* molybdenum oxydichloride (space group C2/m): DFT (PBE) net moment 0.00 μB per atom